According to HSE06 hybrid DFT, NaGeSb (P6₃mc, hexagonal) (+2% biaxial strain in the (0001) plane, other dimensions held) has a calculated direct gap Eg,dir of 0.547 eV, an E_strain of 6.390 meV per atom and an average in-plane stress (σxx + σyy)/2 (tensile > 0) of 1.738 GPa.